Calculated properties

formula, case, theory, remark, "E_slab+ads − E_slab − E_ads,free [eV]"
thiophene adsorbed on α-cristobalite SiO2(101) with 4.9 single silanols per nm², "coverage 0.61 per nm², intact", HSE06-D3//r2SCAN+rVV10, the same calculation in r2SCAN+rVV10 missed its lab check, -0.61